Simulation summary

crystal  space group  system  theory  remark  result
bare β-Si3N4(10-10)  -  intact adsorbed HfCl4, coverage 0.76 per nm²  r2SCAN on r2SCAN+rVV10 geometries  partly dissociated, with a bond stretched by over 18%; at best metastable, as a reacted form is lower  ΔE_vac (adsorbate-covered minus adsorbate-free surface) -0.29 eV
ZrSSe (S-Zr-Se from the top) on HfSe₂ in the AbC AbC stacking  -  registry given bottom first, anions in caps, strained to a shared lattice constant a  HSE06-D3(BJ) on r2SCAN+rVV10 geometries  not checked against measurements  electrostatic potential step Δφ across the slab (vacuum above minus below) 35.5 mV
dissociation of adsorbed Ni(CH₂CHCH₂)(CH₂CHCH) into adsorbed Ni(CH₂CHCH₂) and CH₂CHCH on the Al-terminated Ni₂Al₃(101̄1) surface  -  -  harmonic transition-state theory on optB88-vdW//rev-vdW-DF2  the same calculation in rev-vdW-DF2 missed its lab check on barriers; the saddle has no imaginary mode on a rigid slab; the barrier may be far too high, as the path may not begin at the reactant's lowest pose  log10 of the forward rate coefficient in s⁻¹ at 200 °C 9.3; log10 of the forward rate coefficient in s⁻¹ at 300 °C 10.1; log10 of the forward rate coefficient in s⁻¹ at 400 °C 10.6; log10 of the reverse rate constant in s⁻¹ at 300 °C, per site at unit coverages 8.7
reaction Co(CH2CHCH2)(CO)3(g) + 2 SiH2Cl2(g) → CoSi2(s) + 3/2 C2H2(g) + 3 CO(g) + H2(g) + 4 HCl(g)  -  -  rev-vdW-DF2  this method missed its lab check, putting depositions too far uphill  reaction energy (electronic) 7.35 eV; reaction Gibbs energy at 200 °C with all gaseous species at partial pressures of 1 bar 2.67 eV; reaction Gibbs energy at 300 °C with all gaseous species at partial pressures of 1 bar 1.81 eV; reaction Gibbs energy at 400 °C with all gaseous species at partial pressures of 1 bar 0.95 eV
amorphous In-Ga mixed oxide with a molar In-to-Ga ratio of 1:1  -  O atom (bonded to 3 In and 1 Ga; 3.95 Å from the defect) at an O vacancy holding one H (charge +1; as H on metal; the missing O was bonded to 2 In and 2 Ga; nearest metals Ga at 2.1 Å, In at 2.2 Å, Ga at 2.4 Å, In at 2.9 Å and In at 3.4 Å)  DFT (r2SCAN)  such values missed their lab check; a learned potential made the glass; the structure isn't a minimum in HSE06  ¹⁷O quadrupolar coupling constant C_Q -2.26 MHz; quadrupolar asymmetry 0.56
Si(100)-(2×1), with one H on each dimer atom  -  reaction Si-H* + B(OEt)3 → Si-B(OEt)2* + EtOH (ligand exchange on a hydrogen-ended surface), 1.18 nm² cell  r2SCAN+rVV10  its k-points omit Γ, so the gap may be too wide  energy of the slab's highest occupied state with respect to vacuum prior to reaction -5.25 eV; energy of the slab's lowest unoccupied state relative to the vacuum level before reaction -3.56 eV; E_HOMO − E_vac of the slab after the reaction step with any gaseous product removed -4.72 eV
HfO₂:(Y,H) in the polar Pca2₁ phase, 3.12% cation-site Y and 1.56% anion-site H  -  zero external stress, random alloy modelled by one Hf₃₁YO₆₃H SQS  r2SCAN+rVV10  -  mass density ρ 10.352 g cm⁻³; ω_eff of the polar phonons 314 cm⁻¹
chlorinated rutile TiO2(110), with 2.6 terminal Cl and 2.6 bridging Cl per nm²  -  surface Ti atom (bonded to 4 O and Cl, and to F of the adsorbate; 2.6 Å below the adsorbate-free surface's top heavy atom) beside reacted F2 (split into 2 × F (on Ti)), surface coverage 0.87 nm⁻²  PBEsol ΔSCF on r2SCAN+rVV10 geometries  its lab check passed, but had no case like this; the substrate's Ti line converged slowly; other products may be lower; less sure, as electrons probably drifted into a level that the hole pulls down; less sure for a transition metal in a compound  Ti 2p3/2 BE shift from the substrate signal 0.00 eV
zinc-blende AlAs  F-43m  vacancy of As, net spin 1 μB at charge 0 and 0 μB at charge -1  DFT (r2SCAN)  one charge is never the lowest (negative U); from an extrapolated curve; such barriers missed their lab check, and real ones can be far lower  classical barrier to electron trapping by the defect in charge state 0, from configuration-coordinate curves 0.01 eV; ΔEb for hole capture, q = -1 (classical, from potential energy curves along the configuration coordinate) 0.40 eV
α-Al₂O₃  -  Ca-Cl pair (Ca_Al–Cl_O), global-minimum configuration found for each charge state  DFT (r2SCAN)  not checked against measurements  charge-state +2 relaxation volume, Fermi level pinned to the valence band edge 24.3 Å^3; relaxation volume in charge state +2 with the Fermi level at the conduction band minimum 40.2 Å^3
Mo(110)/w-Al₀.₆₇Sc₀.₃₃N(0001)/Mo(110) capacitor in short circuit  -  8 cation planes thick, ordered alloy with zigzag chains of the rarer cation, bcc Mo strained to fit the film, abrupt single-domain model, with Pt in place of the metal of the electrode's first plane at its top interface, at the bottom electrode  PBEsol on r2SCAN+rVV10 geometries  the same calculation in r2SCAN+rVV10 missed its lab check; an electrode reconstructed; includes any change in the interface's bonding  n-type Schottky barrier for P away from the electrode relative to P toward it -0.26 eV
amorphous InGa₃Zn₂O₈ capped with amorphous HfO₂  -  added N atom (bonded to 2 O at 1.21 to 1.26 Å and 1 Hf at 2.40 Å; 0.3 Å into the amorphous InGa3Zn2O8 from the interface) at an O vacancy with added N (charge +5; 0.3 Å into the amorphous InGa3Zn2O8 from the interface) in a stack  hybrid DFT (HSE06)  one small model of the interface; includes a wider rearrangement of the stack; atoms move off their sites  IAO atomic charge of nitrogen in the electronic ground state 0.34 e